First-principles data

According to transition-state theory on ωB97M-V//r²SCAN+rVV10, the reaction [C4H9O3P]H* + Mo(NtBu)2(NMe2)2 → [C4H9O3P]Mo(NtBu)2(NMe2)* + HNMe2 (Mo(NtBu)2(NMe2)2 = bis(tert-butylimido)bis(dimethylamido)molybdenum) at a full inhibitor layer of butylphosphonic acid (bound by BuPO3H2 + OH* → PC4H10O3* + H2O; 3.4 per nm²) on OH-terminated amorphous SiO2 (4.1 OH nm⁻²) (in-plane cell area 1.45 nm², pressure of the gas 10 Pa) (remark: not checked against measurements; from a constrained structure, not a true saddle; one patch of a glass that a learned potential made; the slab has a lower form; with estimated vibrations) has a log10 of the rate constant from the adsorbed state in s⁻¹ at 250 °C of 8.1, a log10(k_rev/s⁻¹) at 250 °C of 12.0 and a log10 of the reactive sticking probability at 250 °C of -2.4.
At the transition-state theory on optB88-vdW//r²SCAN+rVV10 level, the reaction O-H* + MoO2(acac)2 → O-MoO(OH)(acac)2* (MoO2(acac)2 = bis(acetylacetonato)dioxomolybdenum) on beta-Si3N4 (0001) with 6.0 OH and 6.0 NH groups per nm² (in-plane cell area 1.50 nm², pressure of the gas 10 Pa) (remark: r2SCAN+rVV10 missed its lab check on sticking probabilities; a higher saddle may lie on the way; an unconfirmed saddle; from a constrained structure, not a true saddle; the slab has a lower form; with estimated vibrations) shows a log10 of the rate constant from the adsorbed state in s⁻¹ at 250 °C of 0.7.
According to transition-state theory on optB88-vdW//r²SCAN+rVV10, the reaction MoCl5 → MoCl4* + Cl* at a full inhibitor layer of butanoic acid (bound by nPrCOOH + OH* → C4H7O2* + H2O; 4.5 per nm²) on OH-terminated amorphous Al2O3 (7.2 OH nm⁻²) (in-plane cell area 1.11 nm², pressure of the gas 10 Pa) (remark: not checked against measurements; from a constrained structure, not a true saddle; one patch of a glass that a learned potential made; the slab has a lower form; with estimated vibrations) has a log10 of the rate constant from the adsorbed state in s⁻¹ at 400 °C of -13.8.